DFT results

formula; space group; method; result; experiment
Ni4SrO8; R-3m, rhombohedral; r2SCAN+U; "maximum on-site magnetic moment 1.68 μ_B; saturation magnetization 0.00 T; energy of the lowest non-ferromagnetic order relative to the ferromagnetic state -3 meV per magnetic atom"; -
Fe3Se4; C2/m; r2SCAN; "maximum on-site magnetic moment 3.27 μ_B; saturation magnetization 0.00 T; magnitude of the spin polarisation P at the Fermi energy 0.00 %; energy of the lowest non-ferromagnetic order relative to the ferromagnetic state -162 meV per magnetic atom"; ordered moment 2.27 μB (monoclinic, pseudo NiAs type, powder, for Fe, 4.2 K, Fe(2) site, 4(i), neutron diffraction), saturation magnetisation 0.101 T (monoclinic, NiAs type with ordered vacancies, single crystal, 90 K, torque)